Computed values

[HSE06 (partly with r²SCAN force constants) + T-matrix and Boltzmann transport] ZnInGaO4 in R3m, Co on In's site, ordered model, neutral, 1e20 defects/cm³ (remark: the same calculation in r2SCAN missed its lab check; the real, disordered material conducts heat much less well): average inverse relaxation time for phonon-defect scattering at 0.5 THz = 0.0081 ns⁻¹, average inverse relaxation time for phonon-defect scattering at 1 THz = 0.13 ns⁻¹, average inverse relaxation time for phonon-defect scattering at 1.5 THz = 0.65 ns⁻¹, average inverse relaxation time for phonon-defect scattering at 2 THz = 1.8 ns⁻¹, average inverse relaxation time for phonon-defect scattering at 3 THz = 32 ns⁻¹, average inverse relaxation time for phonon-defect scattering at 4 THz = 30 ns⁻¹
[PBEsol (partly with r²SCAN force constants) + T-matrix and Boltzmann transport] cubic diamond (C), Mn interstitial defect (Mnᵢ), charge +1, no free-carrier scattering, 1e20 defects/cm³ (remark: the same calculation in r2SCAN missed its lab check on dopants that give free carriers; from a small supercell, whose images affect the defect strongly; rough, as a distortion around the defect is nearly unstable): average inverse relaxation time for phonon-defect scattering at 4 THz = 59 ns⁻¹, average inverse relaxation time for phonon-defect scattering at 6 THz = 610 ns⁻¹, average inverse relaxation time for phonon-defect scattering at 8 THz = 220 ns⁻¹, average inverse relaxation time for phonon-defect scattering at 12 THz = 210 ns⁻¹, average inverse relaxation time for phonon-defect scattering at 16 THz = 210 ns⁻¹, average inverse relaxation time for phonon-defect scattering at 24 THz = 200 ns⁻¹
[PBEsol (partly with r²SCAN force constants) + T-matrix and Boltzmann transport] diamond cubic Si in Fd-3m, Rh on Si's site, charge +1, no free-carrier scattering, 1e20 defects/cm³ (remark: the same calculation in r2SCAN missed its lab check on dopants that give free carriers; from a small supercell, whose images affect the defect strongly): average inverse relaxation time for phonon-defect scattering at 1 THz = 0.40 ns⁻¹, average inverse relaxation time for phonon-defect scattering at 1.5 THz = 3.4 ns⁻¹, average inverse relaxation time for phonon-defect scattering at 2 THz = 47 ns⁻¹, average inverse relaxation time for phonon-defect scattering at 3 THz = 62 ns⁻¹, average inverse relaxation time for phonon-defect scattering at 4 THz = 73 ns⁻¹, average inverse relaxation time for phonon-defect scattering at 6 THz = 89 ns⁻¹
[HSE06 (partly with r²SCAN force constants) + T-matrix and Boltzmann transport] AlN, Ba atom occupying an Al lattice site (Ba_Al), charge -1, no free-carrier scattering, 1e20 defects/cm³ (remark: the same calculation in r2SCAN missed its lab check on dopants that give free carriers; the defect's scattering is probably a little low; from a small supercell, whose images affect the defect strongly): average inverse relaxation time for phonon-defect scattering at 2 THz = 27 ns⁻¹, average inverse relaxation time for phonon-defect scattering at 3 THz = 350 ns⁻¹, average inverse relaxation time for phonon-defect scattering at 4 THz = 130 ns⁻¹, average inverse relaxation time for phonon-defect scattering at 6 THz = 83 ns⁻¹, average inverse relaxation time for phonon-defect scattering at 8 THz = 130 ns⁻¹, average inverse relaxation time for phonon-defect scattering at 12 THz = 140 ns⁻¹